| crystal | space group | system | theory | remark | result |
|---|---|---|---|---|---|
| exit-channel complex of the gas-phase WOCl₄ + AlI₃ → WOCl₃I + AlClI₂ ligand exchange | - | 2S+1 = 1 | ωB97X-D3(BJ) | - | Al-Cl distance (bond that the reaction forms) 2.19 Å; Al-Cl Mayer bond order (bond that the reaction forms) 0.83 |
| α-gallium(III) nitride | - | Au_Ga defect, lowest-energy configuration for each charge state | r2SCAN meta-GGA | not checked against measurements | relaxation volume (charge +1, Fermi level at the valence band top) 8.0 Å³; relaxation volume (charge +1, Fermi level at the conduction band bottom) 13.8 Å³; slope of the formation energy with tensile biaxial strain in the (001) plane (charge +1, Fermi level at the valence band top) -169 meV/%; slope of the formation energy with tensile strain under uniaxial stress along [100] (charge +1, Fermi level at the valence band top) -57 meV/% |
| amorphous HfO₂ with 6.7 OH groups/nm² | - | C atom (bonded to H, 2 C and Zr; one of 5 alike) of intact adsorbed ZrCp(NMe2)3, surface coverage 0.84 nm⁻² | r2SCAN+rVV10 | one small patch, and a learned potential made the glass; a bond of the surface opens | bond length C-H 1.08 Å; bond length C-C 1.42 Å; bond length C-Zr 2.52 Å; height above the adsorbate-free surface's top heavy atom 2.4 Å |
| Sn-doped In₂O₃ (Ia-3, 4.8×10²⁰ cm⁻³, 1.56% of In sites substituted) | - | r2SCAN cell dimensions of the dopant-free crystal, periodic neutral dopants on 6-coordinate sites with O ligands, local point group -3, spin-orbit effects excluded | r2SCAN meta-GGA | not checked against measurements; another form is close in energy, and other methods may prefer it | Fermi level above the conduction band edge (undoped host with as many electrons in jellium) 0.846 eV |
| amorphous InGaZnO4 (cooled at 270 K/ps) | - | In atom (neighbours O at 1.98, 2.06, 2.10 and 2.12 Å; nearest metal Ga at 2.95 Å; 2.35 Å from the defect) at an O vacancy (charge +2; the missing O was bonded to 1 In, 1 Ga and 1 Zn; nearest metals Zn at 2.0 Å, In at 2.3 Å, Ga at 2.5 Å, Zn at 3.1 Å and In at 3.3 Å) | LAK ΔSCF on r2SCAN geometries | not checked against measurements; a learned potential made the glass; without the cell's charged background, about 0.2 eV higher per unit of positive charge | core-level In 3d binding-energy shift (relative to its element's mean in the defect-free film) 0.67 eV |
| amorphous oxide of In and Zn in the atomic ratio 1:5 | - | H atom (neighbours Zn at 1.67 Å (which has 4 O), Zn at 1.74 Å (3 O); nearest O at 2.39 and 2.40 Å) with the most spin in its sphere at interstitial H (charge 0; as H on metal; nearest metals Zn at 1.7 Å, Zn at 1.7 Å, Zn at 2.4 Å, Zn at 2.5 Å and Zn at 2.9 Å) | r2SCAN meta-GGA | a learned potential made the glass; the structure isn't a minimum in HSE06; this form is never the stable one in HSE06 | net s spin on the atom (in its PAW sphere) 0.162 electrons |
| SiMe2(OMe)2 adsorbed on α-cristobalite SiO2(101) with 4.9 single silanols per nm² | - | molecular adsorbate, areal density 0.61 nm⁻² | rev-vdW-DF2//r2SCAN+rVV10 | the same calculation in r2SCAN+rVV10 missed its lab check | adsorption energy (negative if bound) -0.97 eV |
| gaseous TiCp(OMe) | - | name: (cyclopentadienyl)(methoxo)titanium | binary-encounter-Bethe (BEB) theory on Hartree-Fock orbitals with an ωB97M-V threshold | not checked against measurements; Hartree-Fock's electronic state may differ from DFT's | total electron-impact ionization cross section at 50 eV 17.8 Å²; total electron-impact ionization cross section at 70 eV 18.9 Å²; total electron-impact ionization cross section at 100 eV 18.6 Å²; total electron-impact ionization cross section at 200 eV 15.0 Å²; total electron-impact ionization cross section at 500 eV 8.92 Å²; total electron-impact ionization cross section at 1000 eV 5.44 Å² |
| free-standing wz-AlN(112̄0) (bulk space group P6_3mc, thickness of 5 cation layers) | - | clean slab | one-shot HSE06 on r2SCAN+rVV10 orbitals and geometries | this method missed its lab check; the k-mesh can miss a band edge | ionisation energy (from the bulk band edge, mean of both faces) 6.93 eV |
| bimolecular gas-phase exchange Rh(CH₂CHCH₂)(CO)₂ + AlCl₃ → RhCl(CO)₂ + Al(CH₂CHCH₂)Cl₂ | - | - | ωB97M-V//ωB97X-D3(BJ) | not checked against measurements | transition-state enthalpy at 298 K (relative to the separated reactants, singlet path, step 1 of 2) -28.4 kJ/mol |
| additional C atom in a-W₂N | - | in one cell, at the most stable site, with nearby atoms W 2.04, W 2.10, W 2.21, W 2.30, W 2.30, W 2.37 Å away, without zero-point energy | r2SCAN meta-GGA | not checked against measurements; the glass itself settled at a site, which makes this unsure; a learned potential made the glass | solution energy at the most stable site (per atom, from diamond) -0.62 eV |
| the gas-phase dissociative electron attachment e⁻ + GaH(OiPr) → GaH⁻ + OiPr | - | - | r2SCAN-D4//ωB97X-D3(BJ) | not checked against measurements | thermochemical threshold energy at 0 K 2.19 eV |
| SiMe3Cl adsorbed on bare monoclinic ZrO2(-111) | - | molecular adsorbate, areal density 0.75 nm⁻² | r2SCAN+rVV10 | at best metastable, as a reacted form is lower in r2SCAN+rVV10 | net Bader charge on the adsorbate 0.02 e; vacuum level shift on adsorption -0.80 eV |
| dipolar dissociation (DD) channel e⁻ + LaOF → O⁻ + [LaF]⁺ + e⁻ (gas phase) | - | - | ωB97M-V//ωB97X-D3(BJ) | not checked against measurements | thermochemical threshold energy at 0 K 11.30 eV |
| the reaction MoOCl3* → MoCl3* + O* on Si-terminated tetragonal MoSi2(112) | - | - | r2SCAN+rVV10//rev-vdW-DF2 | this method puts whole depositions too far uphill | reaction energy (each species adsorbed separately) -1.16 eV |
| H-terminated Ge(110) | - | reaction SnH4(g) + H* → SnH3* + H2(g) (exchange with a surface group; the two bonds swap partners) at a surface Ge atom, slab model with a 1.36 nm² lateral cell | RPBE//r2SCAN+rVV10 | not checked against measurements | activation barrier (from the adsorbed state) 1.80 eV; transition-state energy (relative to the separated reactants) 1.89 eV; overall barrier (largest rise from any state to a later one, desorption included) 1.89 eV |
| O at an interstitial site in amorphous In-Ga-Zn oxide (In:Ga:Zn = 2:1:3 at. ratio) | - | at a site where it rests at charge 0 as a peroxide ion, with O bonded to Zn at 1.95 Å, Zn at 1.97 Å, Zn at 2.43 Å, and O bonded to Zn at 1.95 Å, In at 2.22 Å | HISS | a learned potential made the glass; not checked against measurements, and a related check on crystals missed; a single hole may be bound too weakly; one site in one model; a lower form of another sort isn't counted | effective correlation energy U -2.13 eV |
| gas-phase reaction Ru(CH2CHCH2)2(cod) → Ru(CH2CHCH2)(cod) + CH2CHCH2 | - | cod: 1,5-cyclooctadiene | RPBE//PBE0-D3(BJ) | not checked against measurements | reaction enthalpy at 298 K 150.7 kJ/mol |
| wolfram | #229 | relaxed [100] tensile loading at a fixed hydrostatic pressure of 4 GPa, with the pressurized crystal as the stress and strain reference | RPBE | - | true tensile stress (at 1% tensile strain) 4.07 GPa; true tensile stress (at 2.5% tensile strain) 9.61 GPa; true tensile stress (at 5% tensile strain) 17.3 GPa; true tensile stress (at 7.5% tensile strain) 23.3 GPa; true tensile stress (at 10% tensile strain) 26.8 GPa; true tensile stress (at 12.5% tensile strain) 28.0 GPa |
| gas-phase reaction between SiH(CH₃)₃ and atomic O yielding Si(CH₃)₃ and OH by abstraction | - | - | PW6B95-D3(BJ)//ωB97X-D3(BJ) | the same calculation in ωB97M-V missed its lab check on activation energies; a lower saddle may exist | activation enthalpy at 298 K (from separated reactants, triplet path) -17.5 kJ/mol |
| N₂ on Si-terminated tetragonal WSi₂(112) | - | - | RPBE//rev-vdW-DF2 | the same calculation in rev-vdW-DF2 missed its lab check | adsorption energy (negative if bound) 0.06 eV; formation energy (against NH3(g) and H2(g)) 1.67 eV |
| the reaction Ti(CH2)(CH3)Cp2* → Ti(CH3)Cp2* + CH2* on Al-terminated Al3Ti(110) | - | - | rev-vdW-DF2 | this method puts whole depositions too far uphill | reaction energy (each species adsorbed separately) -0.02 eV |
| the aqueous equilibrium [Fe(H2O)6]³⁺ + C2H6O2 ⇌ [Fe(C2H6O2)(H2O)4]³⁺ + 2 H2O | - | ligand, in any protonation state: ethylene glycol | PBE0-D3(BJ)/SMD//B3LYP-D4 with 12 explicit outer waters | the same calculation in ωB97M-V/SMD missed its lab check; the method's mean absolute error on like measurements is 2.2 log units | log10 of the binding constant at 25 °C 1.9 |
| diffusion of the pair of substitutional Al and a vacancy on Ti sites along the Σ5 (310)[001] symmetric tilt grain boundary in rock-salt TiN | - | - | RPBE | not checked against measurements | segregation energy from the same defect in bulk TiN (negative if bound) -0.19 eV |
| the aqueous equilibrium [In(C3H4N2)(H2O)5]³⁺ ⇌ [In(C3H4N2)(OH)(H2O)4]²⁺ + H⁺ | - | ligand, in any protonation state: pyrazole | r2SCAN-D4/SMD//B3LYP-D4 with 12 explicit outer waters | the same calculation in ωB97M-V/SMD missed its lab check; the method's mean absolute error on like measurements is 2.6 log units; a structure keeps a stray imaginary mode | pKa at 25 °C 0.7 |
| 1st TS of Zr-O scission in ZrO₂ wet etching (etchant NH₃, water solvent, cluster model Zr(OH)₃-OZr(OH)₃) | - | 3 further explicit waters, etchant at 1 mol/L, a path on which the metal first binds the new group; at this point: Zr-N forms | ωB97M-V/SMD//B3LYP-D4 | - | Zr-O Wiberg bond order (bond to the leaving group) 0.43; intrinsic atomic orbital charge on the central Zr 1.76 e; intrinsic atomic orbital charge on the leaving O -0.83 e; Zr-N Wiberg bond order (forming bond) 0.07 |
| α-Al2O3 | R-3c | C on O's site next to interstitial H, charge +1, atom: Al with 5 O at 1.83 to 2.01 Å, 1 H at 1.89 Å and 1 C at 2.10 Å, 1.9 Å from the defect | PBEsol ΔSCF on r2SCAN geometries | such values missed their lab check, which had only other elements | core-level Al 2p binding-energy shift (relative to the perfect crystal) 0.11 eV |
| calcium-doped Hf₀.₅Zr₀.₅O₂ in the polar Pca2_1 phase, Ca on 3.12% of cation sites with compensating V_O on 1.56% of O sites | - | Zr₁₆Hf₁₅CaO₆₃ SQS supercell, one configuration, matched to the polar phase's (001) plane at -1% biaxial strain, own lowest-energy orientation | r2SCAN+rVV10 | not checked against measurements | energy relative to the polar Pca21 film 0.0 meV per formula unit |
| aluminum-doped HfO₂ in the polar Pca2_1 phase, Al on 6.25% of cation sites with compensating V_O on 1.56% of O sites | - | (001) film, equibiaxial strain -3%, one SQS realization, cell contents Hf₃₀Al₂O₆₃ | DFT-LDA | not checked against measurements | theoretical band gap (counting any defect levels) 3.88 eV |
| an O vacancy in amorphous In-Ga-Zn oxide (In:Ga:Zn = 3:2:1) | - | 174-atom sample no. 2 | r2SCAN meta-GGA | a learned potential made the glass; not checked against measurements; corrected for the glass's own relaxation | long-range migration barrier from the deepest site (charge +2) 1.33 eV |
| bare Ru(0001) | - | ordered monolayer of the thiol C12H10S (R-SH → RS* + ½ H2, R = biphenyl-4-yl), 3.17 molecules per nm², 1 per cell | BEEF-vdW on rev-vdW-DF2 geometries | this kind of calculation missed its lab check; such changes were mostly too negative | change in work function on coating -1.29 eV |
| Ge (Fd-3m) with In on 1.85% of the Ge sites (8.1×10²⁰ cm⁻³) | - | periodic array of neutral dopants, at the undoped r2SCAN lattice, no spin-orbit coupling, conduction band edge taken at L | r2SCAN meta-GGA | not checked against measurements | band velocity relative to the undoped band's (corrected for the array's band folding, at the Fermi surface) 0.99; spectral weight kept by the unfolded band (at the Fermi surface) 85 %; share of the band on In (at the Fermi surface) 6.3 %; share of the band on the replaced atom before doping (at the Fermi surface) 1.9 % |